| Formula | Symmetry | Case | Method | Remark | Result |
|---|---|---|---|---|---|
| Mn at the Σ5 (210)[001] symmetric tilt grain boundary in fcc Ir | - | substituting for Ir, 6.05 solute atoms per nm² | r2SCAN + Landauer transport | this method missed its lab check on pure metals' clean boundaries; what a magnetic solute adds depends strongly on the functional; may not be converged | specific resistance added to the clean boundary's 0.348 fΩ m²; specific resistance 0.803 fΩ m²; mean electron reflection probability 62.2 %; Landauer conductance per area 0.7749 ×10¹⁵ S/m² |
| HfO2/SiO2 (IL)/Si(001) | - | O atom (bonded to 2 Si at 1.61 to 1.64 Å with an angle of 140°; 3.5 Å from the defect's centre; 0.8 Å into the amorphous SiO2 from the Si/SiO2 interface at the channel's lower face) at a Si dangling bond (backed by three Si) (charge 0; spin moment 1 μB; 0.7 Å into the Si from the Si/SiO2 interface at the channel's lower face) in a stack | HSE06 ΔSCF | atoms' shifts narrowly missed their lab check; one small model of the interface; the mean of any spin-split line | core-level O 1s binding-energy shift (relative to the same atom without the defect) -0.04 eV |
| InGaZnO4 (amorphous, low density, 4.75 g/cm³) | - | O atom (neighbours Ga at 1.83 Å (which has 3 O), Ga at 1.85 Å (4 O), In at 2.46 Å (5 O); 2.86 Å from the defect) at an O vacancy (charge +1; the missing O was bonded to 2 In, 1 Ga and 1 Zn; nearest metals Ga at 2.1 Å, In at 2.1 Å, Zn at 2.6 Å, In at 2.6 Å and Zn at 3.5 Å) | HSE06 on r2SCAN geometries | not checked against measurements; a learned potential made the glass; this form is never the stable one in HSE06 | isotropic ¹⁷O hyperfine coupling -65.4 MHz; principal ¹⁷O hyperfine value (smallest in size) -47.9 MHz; principal ¹⁷O hyperfine value (middle in size) -48.5 MHz; principal ¹⁷O hyperfine value (largest in size) -99.7 MHz |
| Ge-doped polar orthorhombic (Pca2_1) ZrO2 with Ge on 6.25% of cation sites, the dopants filling adjacent cation planes normal to the polar phase's c axis in turn | - | stress-free Zr30Ge2O64 cell, monodomain, 1 = long axis, 3 = polarization direction with fluorite as the nonpolar reference | r2SCAN+rVV10 | - | clamped-ion piezoelectric constant e33 0.60 C/m²; internal-strain part of the piezoelectric constant e33 -2.43 C/m²; clamped-ion elastic constant C33 439 GPa |
| bare Cu(111) surface | - | surface Cu atom (bonded to 9 Cu, and to C of the adsorbate; level with the adsorbate-free surface's top heavy atom) beside the adsorbed product of the step aniline → NHPh* + H* (aniline dissociates at a bond to H), at a coverage of 1.14/nm² | RPBE ΔSCF on r2SCAN+rVV10 geometries | its lab check passed, but had no case like this; the product may have lower forms | core-level Cu 2p3/2 binding energy (from the Fermi level, calibrated to one measured line) 932.71 eV; core-level Cu 2p3/2 binding-energy shift (relative to the substrate's own line) -0.11 eV |
| CH3C(C)CH adsorbed on Si-terminated Mo3Si(110) | - | - | rev-vdW-DF2 | this method missed its lab check | formation energy (against CH4(g) and H2(g)) 3.56 eV |
| non-crystalline In-Zn oxide of metal composition In:Zn = 1:3 | - | Zn atom (bonded to 5 O at 2.08 to 2.17 Å), melt-quench model no. 3, without defects | HSE06 on r2SCAN geometries | such values missed their lab check; a learned potential made the glass | quadrupole coupling C_Q of ⁶⁷Zn 20.4 MHz |
| 4H-silicon carbide | - | substitutional Bi on the C site, 4H phase, 1×10²⁰ cm⁻³ defects on C h sites, charge state +1, without free-carrier scattering | PBEsol (partly with r2SCAN force constants) + T-matrix and Boltzmann transport | the same calculation in r2SCAN missed its lab check on dopants that give free carriers; the defect's scattering is probably a little low; from a small supercell, whose images affect the defect strongly | mean phonon-defect scattering rate from the force-constant change alone (2 THz) 0.14 ns⁻¹; mean phonon-defect scattering rate from the force-constant change alone (3 THz) 0.73 ns⁻¹; mean phonon-defect scattering rate from the force-constant change alone (4 THz) 2.7 ns⁻¹; mean phonon-defect scattering rate from the force-constant change alone (6 THz) 40 ns⁻¹; mean phonon-defect scattering rate from the force-constant change alone (8 THz) 170 ns⁻¹; mean phonon-defect scattering rate from the force-constant change alone (12 THz) 92 ns⁻¹ |
| surface reaction Ti(CH3C(CH2)CH3)F3(ads) → TiF3(ads) + CH3C(CH2)CH3(ads) on Al-terminated γ-TiAl(110) | - | - | r2SCAN+rVV10//rev-vdW-DF2 | this method puts whole depositions too far uphill; the energy of spin polarization is rev-vdW-DF2's; the slab's lower magnetic state isn't used | reaction energy (each species adsorbed separately) 0.46 eV |
| Si3Ge (P-4m2) with Sb on 12.5% of the Ge sites (1.5×10²¹ cm⁻³) | - | ordered alloy, periodic array of neutral dopants, at the undoped r2SCAN lattice, no spin-orbit coupling | TASK on r2SCAN geometries | not checked against measurements; the sampled k-points may miss some valleys | Fermi level above the conduction band edge 0.710 eV |
| a free-standing (-111) film of 10 cation layers cut from monoclinic (P21/c) HfO2 | - | bare | r2SCAN+rVV10 | not checked against measurements; the k-mesh can miss a band edge | ionisation energy (mean of both faces) 6.85 eV; electron affinity (mean of both faces) 2.72 eV; theoretical band gap (counting any surface states) 4.13 eV |
| zinc blende GaN with compensating vacancies on 4.17% of the cation sites and compensating vacancies on 4.17% of the N sites | - | stress-free, Ga46N46 cell | PBEsol | not checked against measurements | energy relative to the wurtzite phase 25.0 meV per formula unit |
| gaseous pyrrolidine | - | - | ωB97M-V//ωB97X-D3(BJ) | - | N 2p share of the orbital emptied by vertical ionization 71 %; C 2p share of the orbital emptied by vertical ionization 14 %; H 1s share of the orbital emptied by vertical ionization 6 %; N 2s share of the orbital emptied by vertical ionization 5 %; root-mean-square radius of the orbital emptied by vertical ionization 1.4 Å |
| monoclinic gallium oxide | - | vacancy on the Ga sublattice, charge -1, spin 1, on the Ga site with 4 O at a mean 1.84 Å, about C2h symmetry, nucleus: Ga with 6 O at 1.92 to 2.09 Å, 1.97 Å from the atom with the most spin, mean of 4 alike | PBEsol on HSE06 geometries | the isotropic part lacks core polarization | isotropic ⁶⁹Ga hyperfine coupling a -46.9 MHz; axial ⁶⁹Ga hyperfine coupling b (A∥ = a + 2b) 0.07 MHz |
| the gas-phase ligand exchange Rh(CH2CHCHCH2)Cp + AlH3 → RhH(CH2CHCHCH2) + AlH2Cp | - | - | PBE0-D3(BJ)//ωB97X-D3(BJ) | not checked against measurements | reaction enthalpy at 298 K 150.6 kJ/mol |
| non-crystalline In–Ga–Zn oxide with [In]:[Ga]:[Zn] = 1:3:2 | - | 96 O atoms, melt-quench model no. 2, without defects | LAK on r2SCAN geometries | such values missed their lab check; a learned potential made the glass | mean size of the quadrupole coupling C_Q of ¹⁷O (over all) 4.01 MHz; mean size of the quadrupole coupling C_Q of ¹⁷O (over the 67 bonded to 3 metals) 4.61 MHz; mean size of the quadrupole coupling C_Q of ¹⁷O (over the 29 bonded to 4 metals) 2.63 MHz |
| amorphous WO3 with 4.1 OH per nm² (a model of tungsten's native oxide) | - | MoO2Cl2 adsorbed on a full inhibitor layer of butanethiol (bound by BuSH + OH* → C4H9S* + H2O; 4.1 per nm²), 1.46 nm² cell, gas at 10 Pa | transition-state theory on r2SCAN+rVV10 | not checked against measurements; one patch of a glass that a learned potential made; with estimated vibrations | log10 of the equilibrium fractional coverage by the intact molecule, ignoring reactions (400 °C) -7.9 |
| N_O in amorphous In-Ga-Zn-O (In:Ga:Zn = 2:2:1) | - | avg. over sites | HISS | a learned potential made the glass; not checked against measurements, and a related check on crystals missed; a single hole may be bound too weakly | transition level below conduction band (+1/0) 1.54 eV; transition level below conduction band (0/-1) 1.01 eV; transition level above valence band (+1/0) 1.90 eV; transition level above valence band (0/-1) 2.42 eV |
| Al_i in amorphous Ru46W28N26 | - | largest interstitial voids as initial sites, relaxed, arithmetic mean over sites | r2SCAN | a learned potential made the glass | Bader charge of Al (at rest) 2.14 e; Bader volume of Al (at rest) 5.2 Å³; magnetic moment of Al (at rest) 0.0 μB; distance from Al to its nearest atom (at rest) 1.98 Å |
| non-crystalline In–Ga–Zn oxide with [In]:[Ga]:[Zn] = 5:1:3 | - | Ga atom (neighbours O at 1.79, 1.84 and 1.84 Å; nearest metal In at 3.01 Å; 2.13 Å from the defect) with the most spin in its sphere at an O vacancy (charge +1; the missing O was bonded to 2 In, 1 Ga and 1 Zn; nearest metals Ga at 2.1 Å, In at 2.2 Å, In at 2.5 Å, Zn at 2.5 Å and In at 3.5 Å) | r2SCAN | a learned potential made the glass; the structure isn't a minimum in HSE06; it may ionize in a larger cell; this form is never the stable one in HSE06 | net s spin on the atom (in its PAW sphere) 0.030 electrons; net p spin on the atom (in its PAW sphere) 0.041 electrons; net d spin on the atom (in its PAW sphere) 0.012 electrons |
| pair of neutral H and I atoms in vacuum | - | ΔE = E_pair − ΣE_atom, lowest electronic state identified | scalar-relativistic LDA | not checked against measurements | interaction energy (0.6 Å apart) 74.31 eV; interaction energy (0.7 Å apart) 44.68 eV; interaction energy (0.8 Å apart) 26.31 eV; interaction energy (0.9 Å apart) 14.58 eV; interaction energy (1 Å apart) 7.089 eV; interaction energy (1.1 Å apart) 2.353 eV |
| [Ga(HCO3)(OH)(H2O)4]+ in water | - | octahedral, singlet, ligand bound by 1 O, protonated at O; ligand, in any protonation state: carbonate | B3LYP-D4/C-PCM with no outer waters | - | highest harmonic wavenumber 3818 cm-1 |
| zinc-blende Ge0.5Si0.5 | - | interstitial Fe atom, ordered supercell, q = 0, 2 unpaired spins, defect density 1e20 cm⁻³ | HSE06 (partly with r2SCAN force constants) + T-matrix and Boltzmann transport | the same calculation in r2SCAN missed its lab check; leaves out scattering by the defect's spin or reorientation; from a small supercell, whose images affect the defect strongly; the real, disordered material conducts heat much less well | lattice thermal conductivity at 300 K (free paths limited by boundaries to 20 nm) 8.83 W/(m K); lattice thermal conductivity at 300 K (free paths limited by boundaries to 100 nm) 20.2 W/(m K); lattice thermal conductivity at 300 K (free paths limited by boundaries to 1000 nm) 41.3 W/(m K) |
| molybdenite (molybdenum disulfide) | P63/mmc, hexagonal | substitutional Gd on the Mo site | HSE06 + a hydrogenic model with r2SCAN's band mass | not converged with the cell's size; not checked against measurements; 4f levels left out | transition level above valence band (0/-1) 0.09 eV; transition level below conduction band (0/-1) 1.36 eV |
| surface reaction CH2NH2_ads → CH2_ads + NH2_ads at the Al-terminated (001) surface of θ-CuAl2 | - | - | rev-vdW-DF2 | not checked against measurements | reaction energy (each species adsorbed separately) -1.29 eV |
| pair of neutral Ag and La atoms in vacuum | - | spin-polarized (unrestricted), lowest state found | scalar-relativistic r2SCAN | - | expectation value of S² (1.4 Å apart) 2.03; expectation value of S² (1.5 Å apart) 2.03; expectation value of S² (1.6 Å apart) 2.03; expectation value of S² (1.8 Å apart) 2.03; expectation value of S² (2 Å apart) 2.03; expectation value of S² (2.2 Å apart) 2.02 |
| aqueous-phase reaction between Si(CH3)4 and H2O forming CH4 and Si(OH)(CH3)3 | - | 1 molar in pure water, molecules treated as undissociated, explicit solvent omitted | ωB97M-V/SMD//B3LYP-D4 | checked against only a few measurements | Gibbs energy of reaction at 25 °C -100.4 kJ/mol; electronic energy of reaction -89.4 kJ/mol |
| gas-phase electron-impact dissociative ionization e + SiBrI2 → SiBrI⁺ + I + 2e | - | - | r2SCAN-D4//ωB97X-D3(BJ) | not checked against measurements | thermochemical threshold energy at 0 K 10.48 eV |
| splitting of a free ReS2 molecule into neutral ReS and S fragments | - | - | ωB97M-V//ωB97X-D3(BJ) | not checked against measurements; a ground state's spin is unsure | bond dissociation energy at 0 K 4.99 eV |
| α-quartz SiO2 | P3221 | Cu on Si's site, net spin 3 μB at charge 0 and 2 μB at charge -1 | r2SCAN | - | mass-weighted displacement ΔQ between the charge states (0/-1) 2.88 amu^½ Å; largest displacement of an atom between the charge states (0/-1) 0.21 Å |
| NF3 on the AlN(0001) surface with 3/4 ML NH2 and 1/4 ML NH3 on the top Al atoms | - | associative (non-dissociative) adsorption at 1.00 nm⁻² | rev-vdW-DF2//r2SCAN+rVV10 | not checked against measurements; the slab has an unscreened polarization field | adsorption energy (negative if bound) -0.14 eV |
| F-terminated Si(110) (one F per surface Si atom) | - | etch step (*Si)SiF3 + *Si-F → *Si-*Si + SiF4(g) (SiF4 leaving, with a neighbour's F; once the site has reacted with 2 F2), simulation cell of 1.25 nm² | HSE06-D3(BJ)//r2SCAN+rVV10 with a ωB97M-V cluster correction | r2SCAN+rVV10 missed its lab check on desorption; may include the relief of strain in an etched pit | reaction energy (to the separated products) -0.75 eV; desorption energy of the gaseous product 0.30 eV |